Si: the Si(001) surface with 1 Ge, 1 O, 1 Si and 3 H added, structure cb1b82; DFT (r2SCAN); E − E_start: -0.28 eV